DFT-PBEsol gives orthorhombic ordered Na<sub>0.8</sub>Li<sub>0.2</sub>I [No. 71] a S-wave velocity of the polycrystalline material of 1.597 km/s and a θ<sub>D</sub> from elastic constants of 167.6 K.

r2SCAN+rVV10 predicts that the monoclinic Ni-Cu compound Ni<sub>3</sub>Cu<sub>4</sub>(1 0 0) surface [No. 12] (10.8 Å film) has a net spin moment of 0.2 μB per atom.

DFT-HSE06 gives In<sub>V</sub> in monoclinic CaV<sub>2</sub>O<sub>6</sub> (calcium metavanadate) [No. 12] (1 in 6) a calculated energy separation between the highest filled and lowest empty states of 1.907 eV, a total magnetization of the cell of 2 μ_B and a maximum atom-resolved spin moment of 0.870 μ_B.

DFT-r2SCAN predicts that Mg<sub>Ag</sub> in monoclinic Au-Ag-Sn compound Au<sub>6</sub>AgSn<sub>5</sub> [No. 6] (1 in 4) has an electronic density of states near the Fermi level (within about 0.4 eV) of 0.346 states/eV per atom.

vdW-DF2 predicts that rhombohedral Y<sub>2</sub>CI<sub>2</sub> [No. 166] (remark: doubtful: it includes the strain energy of another functional's geometry) has a formation energy per atom of -1.2 eV per atom.

DFT (LDA) gives the monoclinic calcium magnesium fluoride CaMgF<sub>4</sub>(0 1 0) surface [No. 15] (10.8 Å film) an ionization energy of 9.6 eV.

MACE-MPA-0 (machine-learned potential) predicts that tetragonal Ir-Cu-Al compound Ir<sub>3</sub>CuAl<sub>4</sub> [No. 123] has a bulk modulus B<sub>0</sub> of 223 GPa.

DFT-PBEsol predicts that orthorhombic sodium iron bromide Na<sub>2</sub>FeBr<sub>4</sub> [No. 65] has a bulk modulus B<sub>0</sub> of 17 GPa.

DFT-r2SCAN predicts that a neutral In interstitial in RhIn2S4 [Imma] (28-atom cell) has a maximum displacement of a host atom from its unrelaxed position of 2.024 Å.

DFT-r2SCAN predicts that the hexagonal Ti-Cu-Ga compound Ti<sub>6</sub>CuGa<sub>2</sub>(10-10) surface [No. 189] (18.8 Å film) has a ⟨d<sub>NN</sub>⟩ of 2.623 Å, a slab thickness between the outermost nuclei of 17.45 Å and a closest atom–atom distance of 2.491 Å.

DFT-r2SCAN gives the (111) surface of L12 ZrAl3 [Pm-3m] (7.1 Å film) an E<sub>vac</sub> − E<sub>F</sub> of 4.5 eV. When ZrAl3 (phase not stated) is measured, the work function is 3.31 eV (1400 K, approximate).

DFT-HSE06 predicts that cubic PbS<sub>2</sub> (lead(IV) sulfide) [No. 205] has a formation energy per atom of -0.3 eV per atom.

DFT-HSE06 gives the (11-20) surface of Ti2AlC [R3m] (9.1 Å film) an E<sub>vac</sub> − E<sub>F</sub> of 2.9 eV.

DFT-r2SCAN predicts that Ca2PoTe [P4/mmm] has a shear modulus (VRH average) of 24.62 GPa, a VRH-averaged elastic modulus E of 60.71 GPa, a formation energy referenced to the Fm-3m phases of CaPo and CaTe of 5.042 meV atom⁻¹, a Poisson's ratio (Voigt–Reuss–Hill average) of 0.233, an isotropic aggregate V<sub>P</sub> of 3.717 km/s and a S-wave velocity of the polycrystalline material of 2.193 km/s.

DFT-r2SCAN gives the orthorhombic Sc<sub>3</sub>SeS<sub>2</sub>(1 0 0) surface [No. 71] (5.5 Å film) a surface energy per unit area of 1.0 J m⁻².

DFT-HSE06 predicts that Lu<sub>Ir</sub> in cubic Nb-Ir compound Nb<sub>3</sub>Ir [No. 223] (25% Lu) has an electronic density of states near the Fermi level (within about 0.4 eV) of 0.644 states/eV per atom.

DFT-PBEsol predicts that the orthorhombic ordered Hf<sub>0.5</sub>Ti<sub>0.5</sub>Ge<sub>2</sub>(0 1 0) surface [No. 38] (5.6 Å film) has a ⟨d<sub>NN</sub>⟩ of 2.619 Å, a slab thickness between the outermost nuclei of 4.035 Å and a closest atom–atom distance of 2.512 Å.

DFT-PBEsol gives neutral Vac<sub>Mg</sub> (next to 1 As and 3 P) in trigonal CaMg<sub>2</sub>PAs [No. 156] (30-atom cell) (remark: doubtful) a total magnetization of the cell of 0.290 μ_B and a maximum atom-resolved spin moment of 0.023 μ_B.

DFT-r2SCAN gives the trigonal manganese hafnium antimonide MnHfSb<sub>2</sub>(10-10) surface [No. 164] (3.4 Å film) an electronic density of states near the Fermi level (within about 0.2 eV) of 0.327 states/eV per atom, a spin polarization near the Fermi level of 50.47 % and a maximum atom-resolved spin moment of 3.847 μ_B.

DFT-PBEsol predicts that the (010) surface of Mg2ScSn3 [Cmmm] (21.4 Å film) has a surface energy per unit area of 0.6 J m⁻².

r2SCAN+D3(BJ) gives the orthorhombic ordered Sc<sub>0.6</sub>Ga<sub>0.4</sub>N(0 1 0) surface [No. 71] (4.4 Å film) a CBM depth below vacuum of 2.5 eV.

DFT-r2SCAN predicts that the tetragonal Fe-Pt-Pd compound FePt<sub>4</sub>Pd<sub>4</sub>(1 0 0) surface [No. 139] (8.2 Å film) has a ⟨d<sub>NN</sub>⟩ of 2.676 Å, a slab thickness between the outermost nuclei of 6.830 Å and a closest atom–atom distance of 2.623 Å.

optB86b-vdW gives the tetragonal magnesium germanide Mg<sub>3</sub>Ge<sub>2</sub>(1 0 1) surface [No. 96] (9.9 Å film) (remark: doubtful: it includes the strain energy of another functional's geometry) a surface energy per unit area of 0.8 J m⁻².

DFT-PBEsol gives rhombohedral potassium strontium chromium oxide K<sub>2</sub>SrCr<sub>2</sub>O<sub>8</sub> [No. 166] a formation energy per atom of -2.2 eV per atom.

r2SCAN-L gives Ta substituting for V (13-fold site) in V3Pd2 [I4/mmm] (1 in 15) (remark: doubtful: it includes the strain energy of another functional's geometry) a ΔE<sub>sub</sub> of 0.0 eV.

DFT-HSE06 gives neutral Vac<sub>Rh</sub> (site 1 of 3) in tetragonal Rh-Pt compound Rh<sub>5</sub>Pt<sub>2</sub> [No. 139] (35-atom cell) an electronic density of states near the Fermi level (within about 0.4 eV) of 0.979 states/eV per atom.

DFT-r2SCAN predicts that orthorhombic tantalum niobium germanide TaNbGe [No. 62] has a volume of 17 Å³ per atom.

DFT-HSE06 predicts that Br<sub>Se</sub> in tetragonal cadmium tin selenide Cd<sub>2</sub>SnSe<sub>4</sub> [No. 121] (1 in 20) has a calculated width of the largest electronic gap close to E<sub>F</sub> of 0.976 eV, a calculated energy separation between the highest filled and lowest empty states of 0.646 eV, a total magnetization of the cell of 1 μ_B and a maximum atom-resolved spin moment of 0.207 μ_B.

PET-OMat-S (machine-learned potential) predicts that hexagonal Ca-La-Au compound CaLa<sub>2</sub>Au<sub>6</sub> [No. 191] has a volume of 24 Å³ per atom.

MVS predicts that rhombohedral La<sub>2</sub>SeF<sub>2</sub>Cl<sub>2</sub> [No. 166] has a calculated width of the largest electronic gap close to E<sub>F</sub> of 3.306 eV and a calculated energy separation between the highest filled and lowest empty states of 3.306 eV.

WC gives monoclinic yttrium nickel silicide Y<sub>2</sub>NiSi<sub>2</sub> [No. 12] an electronic density of states near the Fermi level (within about 0.4 eV) of 0.662 states/eV per atom.

r2SCAN+D3(BJ) gives the tetragonal Y<sub>4</sub>CS<sub>3</sub>(1 0 0) surface [No. 139] (10.8 Å film) an electronic density of states near the Fermi level (within about 0.2 eV) of 0.284 states/eV per atom.